Calculated properties

Calculations on an N vacancy near the interface of SiO2 on Si3N4 (3.1 Å into the amorphous Si3N4 from interface 1, at a site bonded to 3 Si) with HSE06 (remark: one site in one model; shallow levels aren't counted) yield a most stable defect charge state with the Fermi energy at the amorphous Si3N4 valence-band edge of 3 e and a charge state of lowest formation energy at the conduction band minimum of amorphous Si3N4 of -4 e.